Compound & System & Method & Remark & Result \\
\hline
hydroxylated α-Al2O3(0001), with 5.1 terminal OH and 5.1 bridging OH per nm² & reaction O-H* + SiH2Cl2 → O-SiH2Cl* + HCl (first ligand exchange), 1.37 nm² cell & r²SCAN+rVV10 & the saddle covers only part of the step & zero-point correction to the activation barrier (from the start of the path) 0.02 eV; vibrational zero-point contribution to the saddle-point energy relative to the reactants at infinite separation 0.06 eV \\
bare ($\bar{1}$11)-oriented monoclinic ZrO$_{2}$ surface & ordered monolayer of the thiol C11H24OS (R-SH → RS* + H*, R = 11-hydroxyundecyl, H* on a surface anion), surface density 2.25 molecules per nm², 1 in each cell & rev-vdW-DF2 & this kind of calculation missed its lab check; such tilts were far too large & cant angle of the chains from the surface normal 67 ° \\
clean (11$\bar{2}$0) face of GaN & neutral Ca atom on Ga's site, lateral cell area of 1.14 nm² & RPBE//r²SCAN+rVV10 & r2SCAN+rVV10 missed its lab check & E$_{seg}$ (atomic layer 5 → 2, negative = favorable) -0.42 eV; energy change on moving the solute from the fifth to the third atomic layer (negative if favourable) -0.24 eV; segregation energy from the fifth atomic layer to the fourth atomic layer (negative if favourable) 0.02 eV \\
gallium mononitride (GaN) & $\mathrm{Be_{Ga}}$–$\mathrm{Ca_{Ga}}$, charge -1, spin 1/2, about C1 symmetry, nucleus: Ga with 4 N at 1.92 to 1.96 Å, 1.96 Å from the atom with the most spin & HSE06 & the isotropic part lacks core polarization & gallium-69 hyperfine parameter along the principal axis of weakest coupling -93.8 MHz; middle principal value of A(⁶⁹Ga) by magnitude -95.5 MHz; ⁶⁹Ga A-tensor eigenvalue of largest magnitude -98.7 MHz \\